First-principles data

freestanding (101)-oriented HfO2 thin film 8 cation layers thick, cut from the ferroelectric orthorhombic Pca2_1 phase, top and bottom surfaces each with 1 adsorbed H2O per 36 Å² cell, polar direction c
functional: r²SCAN+rVV10
remark: not checked against measurements; it may have no barrier to the lower form; only metastable
mean M–(μ_3-O) bond distance on the face with negative bound charge: 2.09 angstrom
mean Bader charge qB of oxygen with 3 cation neighbours at the negatively polarised face: -1.30 e
avg. OH–cation bond length (OH bound to 1 cation, negative polar face): 1.94 angstrom
⟨q_Bader⟩ for OH coordinated by 1 cation on the negative polar face: -0.63 e

M-phase (P21/c) Hf0.5Zr0.5O2 (011) film with 8 layers of metal ions and vacuum on both sides, Hf/Zr/Hf/Zr plane sequence, 3 O replaced per side per 38 Å² cell, with 2 F for every O removed
functional: r²SCAN+rVV10
remark: not checked against measurements
mean d(M–O_3c) on the higher-E_vac face: 2.08 angstrom
mean atoms-in-molecules (AIM) charge per O atom bonded to 3 cations at the face whose vacuum level lies higher: -1.28 e

a free-standing (101) film of 8 cation layers cut from polar orthorhombic (Pca21) ZrO2, polar axis c, with 4 H2O taken up on each face per 37 Å² cell
functional: r²SCAN+rVV10
remark: not checked against measurements; it may have no barrier to the lower form; only metastable
mean M–(μ_3-O) bond distance on the face with negative bound charge: 2.11 angstrom
mean Bader charge qB of oxygen with 3 cation neighbours at the negatively polarised face: -1.32 e
avg. OH–cation bond length (OH bound to 1 cation, negative polar face): 2.10 angstrom
⟨q_Bader⟩ for OH coordinated by 1 cation on the negative polar face: -0.67 e
mean bond length ⟨d⟩ between OH and its 2 cation neighbours on the face with negative bound charge: 2.16 angstrom
mean Bader charge on OH bonded to 2 cations at the negative polar face: -0.69 e

free-standing (01-12)-cut membrane of corundum-structured Ga2O3 (R-3c) comprising 3 cationic layers, indexing cell: 5.0 × 5.0 × 13.4 Å, adsorbates: none
functional: r²SCAN+rVV10
remark: not checked against measurements
average M–O_3c bond length at the lower-vacuum-level surface: 1.93 angstrom
average QTAIM atomic charge of O coordinated to 3 cations at the surface with the lower vacuum level: -1.26 e
average M–O_4c bond length at the lower-vacuum-level surface: 2.02 angstrom
average QTAIM atomic charge of O coordinated to 4 cations at the surface with the lower vacuum level: -1.30 e

free-standing (01-12)-cut membrane of corundum-structured Al2O3 (R-3c) comprising 8 cationic layers, 4.8 × 4.8 × 13.0 Å cell setting, +2% equibiaxial strain, adsorbate-free
functional: r²SCAN+rVV10
remark: not checked against measurements
mean surface M–(μ_3-O) bond distance: 1.85 angstrom
⟨q_Bader⟩ of surface O_3c: -1.65 e
mean surface M–(μ_4-O) bond distance: 1.96 angstrom
⟨q_Bader⟩ of surface O_4c: -1.68 e

a free-standing (100) film of 6 cation layers cut from brookite (Pbca) TiO2, indexed on a 9.2 × 5.4 × 5.1 Å cell, with 1 × (3 O replaced by 2 N) on each face per 28 Å² cell
functional: r²SCAN+rVV10
remark: not checked against measurements
mean surface M–(μ_3-O) bond distance: 2.01 angstrom
⟨q_Bader⟩ of surface O_3c: -1.24 e

wurtzite ZnO (10-10) slab model (space group P63mc, 6 cation layers, no substrate), biaxial strain ε = +2%, bare surfaces
functional: r²SCAN+rVV10
remark: not checked against measurements
mean surface M–(μ_3-O) bond distance: 1.89 angstrom
⟨q_Bader⟩ of surface O_3c: -1.23 e
mean surface M–(μ_4-O) bond distance: 1.97 angstrom
⟨q_Bader⟩ of surface O_4c: -1.25 e

c-CeO2(110) (fluorite, Fm-3m, free-standing slab, 7 cation layers), pristine surface
functional: r²SCAN+rVV10
remark: not checked against measurements
mean surface M–(μ_3-O) bond distance: 2.31 angstrom